Simulation summary

1. cubic HgGa2O4 (No. 227): r²SCAN r2SCAN λep at 0.05 e⁻/atom doping 0.183, Allen-Dynes logarithmic average frequency ωln for n-type doping of 0.05 carriers per atom, calculated with r2SCAN 28.0 meV, superconducting critical temperature Tc at an electron doping of 0.05 per atom (anisotropic theory, r2SCAN) 0.0 K, superconducting critical temperature Tc with 0.05 added electrons per atom in r2SCAN 0.0 K
2. tetragonal ZnAu2O4 (No. 141): r²SCAN r2SCAN λep at 0.05 e⁻/atom doping 0.321, Allen-Dynes logarithmic average frequency ωln for n-type doping of 0.05 carriers per atom, calculated with r2SCAN 19.5 meV, superconducting critical temperature Tc at an electron doping of 0.05 per atom (anisotropic theory, r2SCAN) 0.2 K, superconducting critical temperature Tc with 0.05 added electrons per atom in r2SCAN 0.1 K
3. rhombohedral Bi2Sn3Te6 (No. 166): r²SCAN r2SCAN λep at 0.05 e⁻/atom doping 0.68, Allen-Dynes logarithmic average frequency ωln for n-type doping of 0.05 carriers per atom, calculated with r2SCAN 5.2 meV, superconducting critical temperature Tc at an electron doping of 0.05 per atom (anisotropic theory, r2SCAN) 2.3 K, superconducting critical temperature Tc with 0.05 added electrons per atom in r2SCAN 1.9 K
4. tetragonal ZrOS (P4/nmm): r²SCAN r2SCAN λep at 0.05 e⁻/atom doping 0.276, Allen-Dynes logarithmic average frequency ωln for n-type doping of 0.05 carriers per atom, calculated with r2SCAN 24.3 meV, superconducting critical temperature Tc at an electron doping of 0.05 per atom (anisotropic theory, r2SCAN) 0.4 K, superconducting critical temperature Tc with 0.05 added electrons per atom in r2SCAN 0.0 K
5. tetragonal Ag2HgO2 (No. 96): r²SCAN r2SCAN λep at 0.05 e⁻/atom doping 0.199, Allen-Dynes logarithmic average frequency ωln for n-type doping of 0.05 carriers per atom, calculated with r2SCAN 18.2 meV, superconducting critical temperature Tc at an electron doping of 0.05 per atom (anisotropic theory, r2SCAN) 0.0 K, superconducting critical temperature Tc with 0.05 added electrons per atom in r2SCAN 0.0 K
6. LiCaSb (Pnma): r²SCAN r2SCAN λep at 0.05 e⁻/atom doping 0.13, Allen-Dynes logarithmic average frequency ωln for n-type doping of 0.05 carriers per atom, calculated with r2SCAN 17.7 meV, superconducting critical temperature Tc at an electron doping of 0.05 per atom (anisotropic theory, r2SCAN) 0.0 K, superconducting critical temperature Tc with 0.05 added electrons per atom in r2SCAN 0.0 K
7. orthorhombic LaScO3 (No. 62): r²SCAN r2SCAN λep at 0.05 e⁻/atom doping 0.365, Allen-Dynes logarithmic average frequency ωln for n-type doping of 0.05 carriers per atom, calculated with r2SCAN 23.3 meV, superconducting critical temperature Tc at an electron doping of 0.05 per atom (anisotropic theory, r2SCAN) 0.6 K, superconducting critical temperature Tc with 0.05 added electrons per atom in r2SCAN 0.5 K
8. orthorhombic BiInO4 (No. 65): r²SCAN r2SCAN λep at 0.05 e⁻/atom doping 0.296, Allen-Dynes logarithmic average frequency ωln for n-type doping of 0.05 carriers per atom, calculated with r2SCAN 38.0 meV, superconducting critical temperature Tc at an electron doping of 0.05 per atom (anisotropic theory, r2SCAN) 0.2 K, superconducting critical temperature Tc with 0.05 added electrons per atom in r2SCAN 0.2 K